Q: What does revPBE0 give for ordered In0.5Al0.5N (I-42d) (-1.5% uniaxial strain along [001], other dimensions held)?
A: The calculated E_g^dir is 3.295 eV.
As measured, In0.5Al0.5N (alloy, wurtzite, P63mc) has an optical gap of 2.56 eV (film, sputtered on sapphire, degenerate n-type 10^20-10^21 cm-3, Burstein-Moss shifted).

Task: estimate the r2SCAN+SOC result for 1T-PtSe2 (P-3m1) (+0.75% shear strain between [11-20] and [0001]).
Answer: calculated band-gap energy 0.00 eV
When PtSe2 (1T, P-3m1) is measured, the band gap is 0.62 eV (film, bilayer, scanning tunneling spectroscopy).

Task: estimate the LDA result for InGe2Te3 (P-3m1).
Answer: average volume per atom 26.6 A^3/atom

Task: estimate the LDA result for Co3NiV2Si6 (Fmm2).
Answer: calculated band-gap energy 0.00 eV